Calculated properties

HSE06 run on α-Al2O3 (R-3c), Zn on Al's site, charge 0, spin 1/2, about C1 symmetry, nucleus: O with 3 Al at 1.83 to 1.92 Å and 1 Zn at 1.94 Å, 2.71 Å from the atom with the most spin finished: smallest-magnitude principal value of the ¹⁷O hyperfine tensor = 2.41 MHz, principal component of A(¹⁷O) with the second-largest magnitude = 2.48 MHz, principal component of A(¹⁷O) with the largest absolute value = -32.0 MHz, core contribution to the ¹⁷O Fermi contact term = 9.26 MHz
HSE06 run on m-O2Zr, Zr-site Mg (Mg_Zr), charge -1, spin 1/2, about C1 symmetry, nucleus: O with 2 Zr at 1.97 to 2.09 Å and 1 Mg at 2.02 Å, 2.81 Å from the atom with the most spin (remark: this charge is never the stable one) finished: smallest-magnitude principal value of the ¹⁷O hyperfine tensor = -0.54 MHz, principal component of A(¹⁷O) with the second-largest magnitude = -0.60 MHz, principal component of A(¹⁷O) with the largest absolute value = -9.14 MHz, core contribution to the ¹⁷O Fermi contact term = 2.14 MHz
HSE06 run on α-quartz O2Si, N-Mg pair (N_O–Mg_Si), charge -1, spin 1, about C1 symmetry, nucleus: O with 1 Si at 1.56 Å and 1 Mg at 1.86 Å, 2.91 Å from the atom with the most spin finished: smallest-magnitude principal value of the ¹⁷O hyperfine tensor = -1.83 MHz, principal component of A(¹⁷O) with the second-largest magnitude = -2.04 MHz, principal component of A(¹⁷O) with the largest absolute value = -6.96 MHz, core contribution to the ¹⁷O Fermi contact term = 1.17 MHz
HSE06 run on rutile O2Ti (P42/mnm, no. 136), H-H pair (H_i–H_i), charge +1, spin 1/2, about C1 symmetry, nucleus: O with 3 Ti at 1.87 to 2.03 Å, 2.03 Å from the atom with the most spin (remark: this charge is never the stable one) finished: smallest-magnitude principal value of the ¹⁷O hyperfine tensor = 0.45 MHz, principal component of A(¹⁷O) with the second-largest magnitude = 7.98 MHz, principal component of A(¹⁷O) with the largest absolute value = 9.91 MHz, core contribution to the ¹⁷O Fermi contact term = -1.18 MHz